Simulation summary

crystal & case & functional & remark & energy change on moving the solute from a substitutional site in bulk W to the most stable segregation site [eV] \\
\hline
Ti segregated at the Σ5 (310)[001] symmetric tilt grain boundary in bcc W & one solute atom per 0.79 nm² & DFT-PBEsol & the same calculation in r2SCAN missed its lab check & 0.13 \\